Computed values

Formula  Space group  Method  Energy of formation [eV/atom]
BaTiN2  No. 146  r2SCAN meta-GGA  -1.35